Computed values

cubic Rh [Fm-3m, No. 225], randomly distributed Zn_Rh substitutional defects, defect-to-lattice-site ratio 12.0:100 / PBEsol / typical Zn–Zn nearest-neighbor distance: 2.69 Å / typical shortest Zn–Rh distance for each Zn atom: 2.66 Å / typical Rh–Rh nearest-neighbor distance: 2.65 Å